Computed values

* In-doped wurtzite AlN with In on 33.3% of cation sites, (0001) film at +2% biaxial strain, one quasi-random Al32In16N48 cell: GGA-PBEsol (remark: not checked against measurements) stiffened longitudinal acoustic velocity along c 7.91 km/s
* wurtzite Al0.75Sc0.25N with 4.17% Mg and 4.17% Si on the cation sublattice, stress-free, one quasi-random Al32Sc12Si2Mg2N48 cell: r2SCAN+rVV10 stiffened longitudinal acoustic velocity along c 9.31 km/s